Calculated properties

[GW (G₀W₀@r²SCAN)] CuNbO3 in C2/m, +2% biaxial strain in the (001) plane, other dimensions held: calculated energy gap = 2.3 eV; vs experimental value: unstrained CuNbO3 (monoclinic, C2/m): band gap = 2.0 eV
[r²SCAN] trigonal Zn2Fe2Ge in P-3m1: D(E) averaged from about 0.2 eV below to about 0.2 eV above E_F = 0.423 states/eV per atom, DOS spin polarization near E_F = -32.08 %, highest spin moment of any atom = 2.530 Bohr magnetons
[PET-OMat-S (machine-learned potential)] CrFe2Pd2 in I4/mmm: formation energy from the elements = 0.0 eV atom⁻¹
[LDA] trigonal Cu3PO4 (cuprous phosphate) in P-3m1 (remark: doubtful: it includes the strain energy of another functional's geometry): formation energy from the elements = -1.4 eV atom⁻¹